We ran rVV10 on Hf4ZrS9Te (P3m1) and found that its density of states within about 0.4 eV of the Fermi energy is 0.220 states/eV per atom.
When the (110) surface of Bi2SeO6 (Ccce) (10.7 Å film) is calculated with SCAN+rVV10, the EA is 3.8 eV.
When a (100)-oriented MnScSi surface (P4/nmm) (5.6 Å film) is calculated with DFT-r2SCAN (remark: doubtful: it includes the strain energy of another functional's geometry), the γ_surf is 2.0 J/m2.
We ran WC on the neutral Ba vacancy in PtBa2LiO6 (Fm-3m) (40-atom cell) and found that its density of states within about 0.4 eV of the Fermi energy is 0.798 states/eV per atom.
We ran DFT-HSE06 on Y substituting for Ca in cubic CaSiO3 perovskite (Pm-3m) (7.14% Y) and found that its theoretical energy gap between occupied and unoccupied states is 0.000 eV.
We ran DFT-r2SCAN on the neutral Se vacancy in HgLi2SiSe4 (I-42m) (32-atom cell, from the pure elements) and found that its formation energy is 2.6 eV.
When PdRuZr2 (P4/mmm) is calculated with DFT-r2SCAN, the volume is 18 Å3/atom.
When Sc4GeS2 (P21/m) is calculated with r2SCAN+rVV10, the density of states within about 0.4 eV of the Fermi energy is 0.587 states/eV per atom.
When SnSrBaGe (C2) is calculated with AM05, the density of states within about 0.4 eV of the Fermi energy is 0.403 states/eV per atom.
When a neutral Sr vacancy in BaSr2ZnF8 (P2/m) (36-atom cell) is calculated with MS0, the net spin magnetic moment per cell is 2 μB and the maximum atom-resolved spin moment is 0.166 μB.
When the (110) surface of TiTaPtAl3 (Amm2) (8.2 Å film) is calculated with DFT-HSE06, the theoretical band gap is 0.0 eV.
When Cl substituting for O in pyrite-type PbO2 (Pa-3) (1 in 16) is calculated with MS1 (remark: doubtful: it includes the strain energy of another functional's geometry), the substitutional energy is 1.0 eV.
We ran DFT-r2SCAN on an Au atom occupying a Ni lattice site (site 1 of 2) in Ni4CaO8 (R-3m) (1 in 8) and found that its density of states within about 0.4 eV of the Fermi energy is 0.225 states/eV per atom, its spin polarization near the Fermi level is 31.68 %, its net spin magnetic moment per cell is 4.975 μB and its maximum atom-resolved spin moment is 1.646 μB.
When a (10-10)-oriented Co3Ru surface (P-3m1) (4.4 Å film) is calculated with DFT-HSE06, the density of states within about 0.2 eV of the Fermi energy is 0.359 states/eV per atom, the spin polarization near the Fermi level is -21.96 % and the maximum atom-resolved spin moment is 2.199 μB.
When a F atom occupying an O lattice site in LaTiO3 (lanthanum titanium trioxide) (R-3c) (1 in 18) is calculated with DFT-r2SCAN, the substitutional energy is 1.3 eV.
When SnCu4SiSe2Te4 (Cm) is calculated with AM05, the volume is 26 Å3/atom.
When a (100)-oriented famatinite-type Ga3InN4 surface (4.6 Å film) is calculated with DFT-r2SCAN, the γ_surf is 2.3 J/m2.
We ran DFT-HSE06 on a substitutional Ge impurity (14-fold site) in Ti (titanium) (P6/mmm) (1 in 36) and found that its density of states within about 0.4 eV of the Fermi energy is 0.612 states/eV per atom.
We ran DFT-PBEsol on HfNbTa2C4 (P-1) and found that its density of states within about 0.4 eV of the Fermi energy is 0.304 states/eV per atom.
We ran DFT-PBEsol on the (101) surface of FeIn2S4 (I-42m) (14.8 Å film) and found that its nearest-neighbor distance averaged over all atoms is 2.302 angstrom, its separation of the film's two opposite outermost atomic planes is 13.68 angstrom and its shortest interatomic distance d_min is 2.194 angstrom.
We ran DFT-r2SCAN on Al2HfMg (P4/mmm) and found that its lattice parameter along the a axis is 4.197 angstrom and its lattice parameter c is 4.071 angstrom.
We ran DFT-r2SCAN on a (101)-oriented Al2CuSe4 surface (I-42m) (9.5 Å film) and found that its γ_surf is 0.6 J/m2.
We ran PET-MAD-S 1.6 (machine-learned potential) on BiIn3Se (P21/m) and found that its wavenumber of the lowest-lying optical phonon at the Brillouin zone centre (negative if imaginary) is 18.51 1/cm.
When the neutral Al vacancy in Al2Ti5C2N (R-3m) (40-atom cell, from the pure elements) is calculated with DFT-r2SCAN, the formation energy is 3.2 eV.